With r2SCAN on HSE06 geometries, we obtain for Au_Si in zinc-blende silicon carbide (3C polytype, charge -2, spin 1/2, about Cs symmetry, nucleus: C with 3 Si at 1.80 to 1.83 Å and 1 Au at 2.14 Å, 3.47 Å from the atom with the most spin, mean of 2 alike) a net spin on the atom (in its Voronoi cell) of 0.090 electrons.